First-principles data

r²SCAN+rVV10 predicts that glassy silicon aluminum strontium oxynitride (Si0.58Al0.33Sr0.09O1.122N0.415) (remark: a learned potential made the glass) has a high-frequency relative permittivity (ε∞) of 2.91 and a static dielectric constant κ of 7.90.
r²SCAN+rVV10 predicts that amorphous Sn29In28Zn25Ga18 oxide (remark: a learned potential made the glass) has a high-frequency relative permittivity (ε∞) of 4.21 and a static dielectric constant κ of 15.0.
r²SCAN+rVV10 predicts that glassy Te0.5Ge0.31Se0.19 (remark: a learned potential made the glass) has a high-frequency relative permittivity (ε∞) of 12.6 and a static dielectric constant κ of 22.3.
r²SCAN+rVV10 predicts that amorphous Si63Ca37 oxynitride with 52% N (remark: a learned potential made the glass) has a high-frequency relative permittivity (ε∞) of 3.40 and a static dielectric constant κ of 10.3.
r²SCAN+rVV10 predicts that glassy Zr0.58Hf0.15Sc0.14Ta0.13Ox (remark: a learned potential made the glass) has a high-frequency relative permittivity (ε∞) of 4.62 and a static dielectric constant κ of 23.6.
r²SCAN+rVV10 predicts that glassy Ge0.38As0.31Se0.31 (remark: a learned potential made the glass) has a high-frequency relative permittivity (ε∞) of 13.2 and a static dielectric constant κ of 17.8.
r²SCAN+rVV10 gives glassy silicon calcium oxynitride (Si0.87Ca0.13O0.478N0.928) (remark: a learned potential made the glass) a high-frequency relative permittivity (ε∞) of 3.43 and a static dielectric constant κ of 7.84.
r²SCAN+rVV10 predicts that glassy germanium-selenium (20 at.% Ge and 80 at.% Se) (remark: a learned potential made the glass) has a high-frequency relative permittivity (ε∞) of 6.38 and a static dielectric constant κ of 7.92.